Simulation summary

crystal, space group, theory, ΔH_f [eV atom⁻¹]
BaBeS2, "C2/c, No. 15", r²SCAN, -1.78